First-principles data

r²SCAN predicts that Sc6Ag5AuAl6 (#143) has a density of states within about 0.4 eV of the Fermi level of 0.413 states/eV per atom and an energy of mixing from ScAuAl and ScAgAl in the P-62c structure of -3.197 meV/atom.
HSE predicts that La2Ru2Ir2As3P (C2) has a density of states within about 0.4 eV of the Fermi level of 0.347 states/eV per atom.
PET-OMat-S (machine-learned potential) predicts that Ba4Pd8As4Bi3Sb (#38) has a transverse speed of sound in a polycrystal of 1.878 km/s and an elastic Debye temperature of 215.4 K.
HSE03 gives the (100) surface of CoNi3Cu2 (Pmn21) (7.4 Å film) a calculated band gap of 0.00 eV.
SevenNet-l3i5 (machine-learned potential) gives substitutional chromium on the molybdenum site in TaW6Mo (#65) (1 out of 4) a substitution energy of 0.29 eV.
OFR2 predicts that Ca3Ga4Al2 (#12) has a density of states within about 0.2 eV of the Fermi level of 0.365 states/eV per atom.
BEEF-vdW predicts that the (110) face of FePdAl2 (#123) (4.1 Å thin film) has a magnetic moment of 0.62 μB/atom.
N12 gives the (100) face of SrMg2Ir2 (#139) (8.7 Å thin film) a surface energy of 1.27 J/m2.
rev-vdW-DF2 predicts that a (001) thin film of BaSnBi2 (about 9 Å thick, orientation given in the ordered crystal's axes, with antimony in place of the outermost bismuth) has a work function of 3.76 eV.
TM gives a neutral copper antisite on the niobium site (3-fold site) in Nb2CuCS2 (#156) (supercell of 24 atoms) a density of states within about 0.4 eV of the Fermi level of 0.329 states/eV per atom.
mBEEF predicts that Al4HfZr2C6 (#160) has a density of states within about 0.4 eV of the Fermi level of 0.131 states/eV per atom.
AM05 gives a (100) thin film of Ca2AgIn (film thickness ~10 Å, {110}-oriented with respect to the parent cubic axes, Sr in place of the outermost Ca) (remark: doubtful) a density of states within about 0.2 eV of the Fermi level of 0.657 states/eV per atom.